## N_O in amorphous In-Zn oxide (In:Zn = 1:3), at an O site originally bonded to Zn at 2.02 Å, In at 2.11 Å, In at 2.11 Å, In at 2.45 Å, Fermi level at the conduction band minimum, against ½N2 and ½O2
DFT-r2SCAN results
remark: a learned potential made the glass; not checked against measurements, and a related check on crystals missed; a single hole may be bound too weakly; one site in one model
defect formation energy E^f[X^q] for q = 0: 4.53 eV